DFT (PBE) gives ZrWB4 in P-6m2 a volume of 10.1 Å³/atom.